Computed values

Compound; Space group; Case; Theory; Lattice thermal conductivity along the a axis within a single 100 nm grain [W/mK]; κ_L along b in a single 100 nm grain [W/mK]; Intragrain lattice thermal conductivity along c for a grain size of 100 nm [W/mK]
MgInGaSe₄; I-4; temperature: 300 K; r2SCAN+rVV10; 2.8; 2.8; 3.1
RuGa₂; Fddd; temperature: 600 K; r²SCAN; 2.6; 2.2; 4.1
SrNi₂F₈; C2; temperature: 300 K; r2SCAN+U; 1.4; 1.9; 2.3
YWN₃; R3c; temperature: 300 K; r²SCAN; 5.5; 5.5; 4.2